Langmuir–Hinshelwood reaction between Mo(NH2)I* and H* giving Mo(NH2)* and HI* on Mo/N-terminated beta-Mo2N(001); optB88-vdW//rev-vdW-DF2 (remark: the same calculation in rev-vdW-DF2 missed its lab check; the program warned about an electronic state; a much lower path may exist; no saddle, and the path may rise further); forward barrier on the proposed reaction coordinate, measured from the reactants adsorbed apart from each other: 3.31 eV
Si0.5Ge0.5(100)-(2×1) with H-capped dimers (one H per dimer atom) and adsorbed SOCl2, 0.82 intact molecules per nm²; r2SCAN+rVV10 (remark: one random arrangement of the alloy; at best metastable, as a reacted form is lower in r2SCAN+rVV10); net charge of the adsorbed species by Bader partitioning: -0.06 e; vacuum level shift upon adsorption: -0.04 eV
F on O's site in amorphous In-Zn oxide (In:Zn = 1:2), at an O site originally bonded to Zn at 1.88 Å, Zn at 1.92 Å, Zn at 1.94 Å, Zn at 2.12 Å; r2SCAN (remark: a learned potential made the glass; not checked against measurements; one site in one model; in a larger cell the conduction band may take its electrons); transition level (+1/-1) below Ec: -1.38 eV
conversion of adsorbed CH3C(C)C(CH3)O and adsorbed oxygen into adsorbed CH3C(C)C(CH2)O and adsorbed OH on Ru(0001); RPBE//rev-vdW-DF2 (remark: the barrier may be too low, as DFT didn't follow the whole path); activation energy Ea (reference: reactants adsorbed separately): 1.46 eV
lone Hf atom on a free-standing graphene membrane with a divacancy, 4 of its perimeter carbon atoms being replaced by N, as adsorbed; r2SCAN+rVV10; QB(Hf): 1.86 e; Hirshfeld spin moment of Hf: 0.89 μB; total spin magnetic moment: 1 μB; minimum Hf–N distance: 2.09 angstrom
isolated neutral P–Co atom pair, energies in the center-of-mass system, collision at zero impact parameter, lowest state found; scalar-relativistic CCSD(T) (remark: not checked against measurements); classical turning point at 1000 eV: 0.4629 angstrom; classical turning point at 3000 eV: 0.308 angstrom
isolated neutral Ge–Sb atom pair, lowest-lying electronic state obtained; scalar-relativistic r2SCAN; energy of the highest occupied orbital at an internuclear distance of 2.2 Å: -5.79 eV
PtSi(s) formation via Pt(PF3)4(g) + 1/3 Si3H8(g) → PtSi(s) + 4 PF3(g) + 4/3 H2(g); r2SCAN+rVV10//rev-vdW-DF2 (remark: this method missed its lab check, putting depositions too far uphill); electronic reaction energy ΔEr: 0.90 eV; Gibbs free energy change at 200 °C for gaseous reactants and products each at 1 bar: -2.13 eV; Gibbs free energy change at 300 °C for gaseous reactants and products each at 1 bar: -2.70 eV; Gibbs free energy change at 400 °C for gaseous reactants and products each at 1 bar: -3.25 eV
gas-phase dissociative electron attachment e⁻ + AlMe(OAc) → Al(OAc) + CH3⁻; r2SCAN-D4//ωB97X-D3(BJ) (remark: not checked against measurements); 0 K thermochemical limit for the reaction: 2.15 eV
gaseous BrNO, name: nitrosyl bromide; ωB97M-V//ωB97X-D3(BJ); Br 4p contribution to the hole orbital after ionisation without geometry relaxation: 70 %; O 2p contribution to the hole orbital after ionisation without geometry relaxation: 13 %; N 2p contribution to the hole orbital after ionisation without geometry relaxation: 12 %; rms radius of the hole orbital for vertical ionization: 1.6 angstrom
gas-phase dissociative ionization e⁻ + GeCl3(acac) → GeCl2(acac)⁺ + Cl + 2 e⁻, acac: acetylacetonato; r2SCAN-D4//ωB97X-D3(BJ) (remark: not checked against measurements); 0 K thermochemical limit for the reaction: 9.40 eV
gas-phase electron-impact dissociative ionization e + AlHF → AlH⁺ + F + 2e; B2GP-PLYP-D3(BJ)//ωB97X-D3(BJ) (remark: not checked against measurements); 0 K thermochemical limit for the reaction: 13.41 eV
a-In–Ga–Zn–O with cation ratio In:Ga:Zn = 1:1:2, O atom (bonded to 1 Ga and 3 Zn; 3.35 Å from the defect) at an O vacancy holding one H (charge +1; as H on metal; the missing O was bonded to 1 In and 2 Zn; nearest metals Zn at 1.8 Å, In at 2.0 Å, Zn at 2.8 Å, Zn at 2.9 Å and Zn at 3.0 Å); r2SCAN (remark: not checked against measurements; a learned potential made the glass; without the cell's charged background, about 0.2 eV higher per unit of positive charge; with the core hole its sign may differ); initial-state O 1s core-level binding energy shift relative to the O average in the defect-free film: 0.43 eV; defect-induced initial-state shift in the O 1s binding energy of the same atom: -0.01 eV
a-In–Ga–Zn–O with cation ratio In:Ga:Zn = 5:1:3, O atom (bonded to 1 Ga and 2 Zn; 3.22 Å from the defect) at an O vacancy (charge +2; the missing O was bonded to 1 Ga and 2 Zn; nearest metals Zn at 2.4 Å, Zn at 2.5 Å, Ga at 2.7 Å, In at 2.9 Å and Ga at 3.4 Å); r2SCAN (remark: such values missed their lab check; a learned potential made the glass); ¹⁷O NMR quadrupolar coupling parameter C_Q: 5.51 MHz; quadrupolar asymmetry parameter ηQ: 0.22
an extra N atom in amorphous Ta2N, in one cell, at the most stable site, with nearby atoms Ta 2.14, Ta 2.14, Ta 2.15, Ta 2.19, Ta 2.20, Ta 2.48 Å away, without zero-point energy; r2SCAN (remark: not checked against measurements; a learned potential made the glass); solution energy per atom at the most stable site relative to N2 gas: -2.36 eV
gaseous Nb(NH2)3, name: triamidoniobium; ωB97M-V//ωB97X-D3(BJ) (remark: not checked against measurements; a ground state's spin is unsure); electron affinity (adiabatic): 0.14 eV; anion vertical electron detachment energy (VEDE): 0.69 eV